Computed values

- P63mc GaN(11-20) on Fm-3m Ba2MgWO6(111): r²SCAN+rVV10 with HSE06 band edges valence offset (film less substrate) 1.17 eV, conduction offset (film less substrate) 0.08 eV
- cubic TiPtGe(100)/tetragonal Cu₂CdGeSe₄(001) heterointerface: r²SCAN+rVV10 with HSE06 band edges valence offset (film less substrate) 0.41 eV, conduction offset (film less substrate) 1.09 eV
- P21/m PbTi3O7(101) on Pnma YCuS2(001): r²SCAN+rVV10 with HSE06 band edges valence offset (film less substrate) -1.99 eV, conduction offset (film less substrate) -1.35 eV
- R-3c PrAlO3(10-14) on F-43m TmNiSb(110): r²SCAN+rVV10 with HSE06 band edges (remark: 4f levels left out) valence offset (film less substrate) -4.34 eV, conduction offset (film less substrate) 0.72 eV
- tetragonal SrTiN₂(001)/tetragonal InGaP₂(100) [zincblende (110)] heterointerface: r²SCAN+rVV10 with HSE06 band edges valence offset (film less substrate) -0.09 eV, conduction offset (film less substrate) 0.04 eV
- Fd-3m Si(100) on Pa-3 SrN2O6(100): r²SCAN+rVV10 with HSE06 band edges valence offset (film less substrate) 4.78 eV, conduction offset (film less substrate) 0.11 eV
- 4H SiC(112̄0)/olivine-type BeAl₂O₄(101) heterointerface: r²SCAN+rVV10 with HSE06 band edges valence offset (film less substrate) 1.81 eV, conduction offset (film less substrate) -3.45 eV
- P42/nmc ZrO2(101) on P-3m1 CaZn2As2(0001): r²SCAN+rVV10 with HSE06 band edges valence offset (film less substrate) -4.24 eV, conduction offset (film less substrate) 0.24 eV
- orthorhombic Sr₂PdO₃(001)/hexagonal GaS(0001) heterointerface: r²SCAN+rVV10 with HSE06 band edges valence offset (film less substrate) 1.26 eV, conduction offset (film less substrate) 1.01 eV
- I4/mmm Ba3In2O6(001) on P42/mnm GeO2(100): r²SCAN+rVV10 with HSE06 band edges valence offset (film less substrate) 0.48 eV, conduction offset (film less substrate) -1.15 eV
- cubic RbBr(110)/tetragonal BaTiO₃(110) heterointerface: r²SCAN+rVV10 with HSE06 band edges valence offset (film less substrate) 0.25 eV, conduction offset (film less substrate) 2.32 eV
- SiO₂(100) [I4̄2d]/X₁-La₂SiO₅(101̄) heterointerface: r²SCAN+rVV10 with HSE06 band edges valence offset (film less substrate) -1.94 eV, conduction offset (film less substrate) -0.36 eV